Calculated properties

SbOCl2(010) surface (space group Fddd) | r2SCAN+rVV10 | surface energy σ: 0.11 J/m2
Pa2Fe3Co (space group Pmna) | DFT-r2SCAN (remark: the magnetic order is undecided) | largest site-resolved magnetic moment: 2.48 μ_B | saturation magnetic polarisation Js: 0.04 T | magnitude of the spin polarization at the Fermi level: 4 %
Al2CS (space group I-42d), (112) surface | DFT-r2SCAN (remark: may be polar) | surface energy σ: 2.19 J/m2
As2Se3 (space group C2/m) | Boltzmann equation in r2SCAN+rVV10 | fraction of the phonon thermal conductivity carried by interband tunneling at 300 K (r2SCAN BTE): 15.59 % | κL anisotropy (max/min) at 300 K from the r²SCAN phonon BTE: 3.92 | lattice contribution to the thermal conductivity along the least conducting axis at 300 K, calculated by solving the BTE with the r²SCAN functional: 0.61 W m-1 K-1 | mean relative phonon linewidth at 300 K (BTE, r2SCAN): 4.87 % | r2SCAN BTE lattice thermal conductivity at 300 K, averaged over x, y and z: 1.35 W m-1 K-1 [measured: As2Se3 (phase not stated): thermal conductivity = 1.4 W/(m K) (298 K)]